PBEsol on HSE06 geometries gives cobalt at the zirconium position in baddeleyite (zirconium(IV) oxide) (charge +1, spin 2, about C1 symmetry, nucleus: Zr with 7 O at 2.04 to 2.28 Å, 3.15 Å from the atom with the most spin) (remark: a lower, rearranged state exists; the ground state is unsure; another electronic state than HSE06's) a Voronoi atomic spin population ρ of 0.002 electrons.